Calculated properties

Compound; Space group; Functional; Remark; Result
C₆H₄CdNO₅P; P2₁/c, no. 14; r²SCAN+rVV10 shifted to the HSE06 gap; -; "refractive index in the long-wavelength limit 1.76; ε∞ 3.09; refractive index at a wavelength of 589 nm 1.80; long-wavelength birefringence 0.198; birefringence value (Δn) at λ = 589 nm 0.218; reciprocal dispersive power 28"
Ti₅GaGe₃; P6₃/mcm, no. 193; r²SCAN; -; magnetic moment per atom 0.0 μ_B/atom
C₇H₁₆F₃NO₃S; P1̄, no. 2; r²SCAN+rVV10; -; "2p orbital population per C atom (occupied states) 2.9; VBM-referenced center of mass of the occupied C 2p partial DOS -3.70 eV; 1s orbital population per H atom (occupied states) 0.7; VBM-referenced center of mass of the occupied H 1s partial DOS -4.34 eV; 2p orbital population per O atom (occupied states) 4.8; VBM-referenced center of mass of the occupied O 2p partial DOS -2.37 eV"
tungsten diboride; R3̄m, no. 166; r²SCAN; -; ΔEf -0.3 eV atom⁻¹
Y₂Ir₅SnSi₂; P4/mbm, no. 127; r²SCAN; -; mean imaginary dielectric constant ε₂ due to interband transitions at wavelengths of 800 to 2500 nm 20
K₂PdSe₂; Immm, no. 71; r²SCAN+rVV10; -; "Pd–Se nearest-neighbor distance 2.49 angstrom; K–Se nearest-neighbor distance 3.33 angstrom"
Ba₂MgNbO₆; Fm3̄m, no. 225; r²SCAN; -; "average QTAIM atomic volume of Ba 21.6 Å^3; average QTAIM atomic volume of Mg 4.7 Å^3; average QTAIM atomic volume of Nb 8.7 Å^3; average QTAIM atomic volume of O 13.5 Å^3"
Sc₂Co₂Ge; Immm, no. 71; r²SCAN; metallic, and in good metals electrons carry most of the heat; "K/μ 2.15; vl 5.69 km/s; vt 3.05 km/s; Debye-averaged speed of sound 3.40 km/s; Debye temperature (ΘD) 404 K; κ_min 1.0 W/(m·K)"
RbNaMnCl₆; P312, no. 149; r²SCAN+U+rVV10 shifted to the HSE06 gap; -; "refractive index perpendicular to the c axis at 589 nm 1.97; index of refraction along c at a wavelength of 589 nm 1.95"
Hf₄SiC₂As; P6̄m2, no. 187; r²SCAN; -; "5d orbital population per Hf atom (occupied states) 3.0; 3p orbital population per Si atom (occupied states) 2.8; EF-referenced center of mass of the occupied Si 3p partial DOS -2.84 eV; 2p orbital population per C atom (occupied states) 3.3; EF-referenced center of mass of the occupied C 2p partial DOS -3.56 eV; 4s orbital population per As atom (occupied states) 1.5"
Ca₄AsPO; I4mm, no. 107; HSE; -; "calculated minimum direct band gap 2.25 eV; calculated band gap including spin-orbit coupling 1.99 eV"
CaMgTi2O6; C2/c; r²SCAN; -; elastic stiffness constant C46 7.7 GPa